At the r²SCAN+rVV10 level, an F atom (bonded to Mo, and to Hf of the surface; one of 3 alike) of intact adsorbed MoF6 on amorphous HfO<sub>2</sub> surface with F at an areal density of 6.7 atoms/nm² (areal coverage of 0.84 per square nanometer) (remark: one small patch, and a learned potential made the glass; the surface is metastable, as it has a lower form; a bond of the surface opens) shows a fluorine–molybdenum bond length of 2.05 Å, a distance from adsorbate F to the bonded surface Hf atom of 2.20 Å and a z coordinate relative to the highest non-hydrogen atom of the slab without adsorbate of -1.7 Å.